zirconium(IV) chloride (P2/c) was studied in PBE+D3(BJ), where its shortest Zr–X distance (X in the first shell) equals 2.325 Å and its maximum first-shell Zr–neighbour separation r_max equals 2.678 Å.

ZrHfCN (Cm) was studied in DFT-r2SCAN, where its shortest Zr–X distance (X in the first shell) equals 2.292 Å and its maximum first-shell Zr–neighbour separation r_max equals 2.334 Å.

Hf₃Zr₂C₂N₃ (Cm) was studied in DFT-PBE, where its shortest Zr–X distance (X in the first shell) equals 2.286 Å and its maximum first-shell Zr–neighbour separation r_max equals 2.353 Å.

Within DFT-PBEsol, ordered Zr₀.₂₅Ti₁.₇₅N (Cm) is found to have a shortest Zr–X distance (X in the first shell) of 2.177 Å and a maximum first-shell Zr–neighbour separation r_max of 2.181 Å.

Hf₄Zr₂NbN₇ (C2/m) was studied in DFT-PBE, where its shortest Zr–X distance (X in the first shell) equals 2.264 Å and its maximum first-shell Zr–neighbour separation r_max equals 2.358 Å.

Within r2SCAN+D3(BJ), ordered ZrSe₁.₅Te₀.₅ (Cm) is found to have a shortest Zr–X distance (X in the first shell) of 2.671 Å and a maximum first-shell Zr–neighbour separation r_max of 2.906 Å.

Within DFT-r2SCAN, Pb₃ZrTi₂O₉ (Pm) is found to have a shortest Zr–X distance (X in the first shell) of 1.966 Å and a maximum first-shell Zr–neighbour separation r_max of 2.413 Å.

Within DFT-r2SCAN, ordered Zr₀.₄Ti₀.₆N (C2/m) is found to have a shortest Zr–X distance (X in the first shell) of 2.192 Å and a maximum first-shell Zr–neighbour separation r_max of 2.297 Å.

ordered ZrSe₁.₅S₀.₅ (Cm) was studied in PBE+D3(BJ), where its shortest Zr–X distance (X in the first shell) equals 2.550 Å and its maximum first-shell Zr–neighbour separation r_max equals 2.697 Å.

ordered Hf₀.₅Zr₀.₅Se₂ (Pc) was studied in DFT-PBE, where its shortest Zr–X distance (X in the first shell) equals 2.606 Å and its maximum first-shell Zr–neighbour separation r_max equals 2.860 Å.

Within DFT-PBEsol, ordered Zr₀.₅Ti₀.₅O₂ (P2/c) is found to have a shortest Zr–X distance (X in the first shell) of 2.047 Å and a maximum first-shell Zr–neighbour separation r_max of 2.109 Å.

Within PBE+D3(BJ), ZrTi₂SnS₈ (C2/m) is found to have a shortest Zr–X distance (X in the first shell) of 2.531 Å and a maximum first-shell Zr–neighbour separation r_max of 2.567 Å.

Within DFT-r2SCAN, Co4HfZrSi4 (C2/m) is found to have a shortest Zr–X distance (X in the first shell) of 2.872 Å and a maximum first-shell Zr–neighbour separation r_max of 3.035 Å.

Zr₄AgCu (C2/m) was studied in DFT-r2SCAN, where its shortest Zr–X distance (X in the first shell) equals 2.888 Å and its maximum first-shell Zr–neighbour separation r_max equals 3.638 Å.

HfZr₂TiO₈ (Pm) was studied in DFT-PBE, where its shortest Zr–X distance (X in the first shell) equals 2.060 Å and its maximum first-shell Zr–neighbour separation r_max equals 2.332 Å.

Within DFT-PBE, HfZrO4 (Pc) is found to have a shortest Zr–X distance (X in the first shell) of 2.049 Å and a maximum first-shell Zr–neighbour separation r_max of 2.294 Å.

Within DFT-r2SCAN, Hf2Zr3O10 (C2/m) is found to have a shortest Zr–X distance (X in the first shell) of 2.197 Å and a maximum first-shell Zr–neighbour separation r_max of 2.206 Å.

Hf₂ZrWC₄ (C2/m) was studied in DFT-r2SCAN, where its shortest Zr–X distance (X in the first shell) equals 2.304 Å and its maximum first-shell Zr–neighbour separation r_max equals 2.306 Å.

Within DFT-PBEsol, Zr4Cr3N7 (C2/m) is found to have a shortest Zr–X distance (X in the first shell) of 2.158 Å and a maximum first-shell Zr–neighbour separation r_max of 2.303 Å.

Within DFT-PBEsol, Ce₃ZrO₈ (C2/m) is found to have a shortest Zr–X distance (X in the first shell) of 2.203 Å and a maximum first-shell Zr–neighbour separation r_max of 2.261 Å.

ZrPtS4 (C2/m) was studied in rVV10, where its shortest Zr–X distance (X in the first shell) equals 2.575 Å and its maximum first-shell Zr–neighbour separation r_max equals 2.600 Å.

CuZr (Cm) was studied in DFT-r2SCAN, where its shortest Zr–X distance (X in the first shell) equals 2.664 Å and its maximum first-shell Zr–neighbour separation r_max equals 3.339 Å.

zirconium tetraiodide (C2/c) was studied in PBE+D3(BJ), where its shortest Zr–X distance (X in the first shell) equals 2.712 Å and its maximum first-shell Zr–neighbour separation r_max equals 3.030 Å.